DFT results

Crystal; Symmetry; Method; Result
Lu4Zr3O12; P-1; r2SCAN meta-GGA; calculated direct band gap 4.61 eV
AuRb4Br3; Cmmm, #65; HSE06 hybrid DFT; "calculated direct band gap 3.95 eV; calculated SOC-corrected band gap 3.89 eV; calculated lowest direct energy gap with spin–orbit effects 3.89 eV"